Simulation summary

## Sc₅Te (P4/mmm, No. 123)
DFT-r2SCAN results
remark: the magnetic order is undecided
largest atomic moment: 0.22 μB
magnetisation: 0.03 T
size of the spin polarisation at Fermi level: 4 %
lead of parallel spins over the best other order: 0.0 meV per magnetic atom